When Sn on Mo's site in 2H-MoTe2 (space group P63/mmc) (with the pure elements as reservoirs) is calculated with r2SCAN+rVV10 with HSE06 band edges (remark: not checked against measurements), the formation energy with the Fermi level at midgap is 2.99 eV and the thermodynamically stable charge state at EF = E_VBM + Eg/2 is -1 e. When W on In's site in InAl3P4 (space group P-43m) (an ordered alloy, with the pure elements as reservoirs) is calculated with HSE06 hybrid DFT (remark: a hybrid suits this metal reservoir poorly; not checked against measurements), the formation energy with the Fermi level at midgap is 2.83 eV, the thermodynamically stable charge state at EF = E_VBM + Eg/2 is 1 e, the formation energy in the +2 charge state with the Fermi level at the valence band maximum is 1.62 eV, the formation energy in the +1 charge state with the Fermi level at the valence band maximum is 1.63 eV, the formation energy in the 0 charge state with the Fermi level at the valence band maximum is 3.18 eV and the formation energy in the -1 charge state with the Fermi level at the valence band maximum is 5.21 eV. When a Cd-on-Ba substitution in tetragonal perovskite BaTiO3 (μi = μi(pure element) for every species) is calculated with r2SCAN with HSE06 band edges (remark: the perfect host is probably unstable at 0 K; not checked against measurements), the formation energy with the Fermi level at midgap is 5.14 eV and the thermodynamically stable charge state at EF = E_VBM + Eg/2 is 0.00 e. When an O-on-S substitution in Ge4Se3S (space group P-1) (ordered structure, atoms exchanged with the bulk elements) is calculated with r2SCAN+rVV10 with HSE06 band edges (remark: not checked against measurements), the formation energy with the Fermi level at midgap is -1.12 eV and the thermodynamically stable charge state at EF = E_VBM + Eg/2 is 0.00 e. When a Si-on-As substitution in Al4Sb3As (space group P-43m) (ordered structure, atoms exchanged with the bulk elements) is calculated with rev-vdW-DF2 with HSE06 band edges (remark: not checked against measurements), the formation energy with the Fermi level at midgap is 1.37 eV and the thermodynamically stable charge state at EF = E_VBM + Eg/2 is -1 e. When Li in an interstitial position in greenockite (CdS) (μi = μi(pure element) for every species) is calculated with rev-vdW-DF2 with HSE06 band edges (remark: a lower state may be missing; not checked against measurements), the formation energy with the Fermi level at midgap is -1.48 eV and the thermodynamically stable charge state at EF = E_VBM + Eg/2 is 1 e. When an I-on-Te substitution in rhombohedral Bi2Te3 (space group R-3m) (at the 3a Wyckoff position, CN = 6 (Bi), d_avg = 3.27 Å, Δμi = 0 for all exchanged species, referenced to the pure elements) is calculated with r2SCAN+rVV10 with HSE06 band edges (remark: not checked against measurements), the formation energy with the Fermi level at midgap is -0.18 eV and the thermodynamically stable charge state at EF = E_VBM + Eg/2 is 1 e.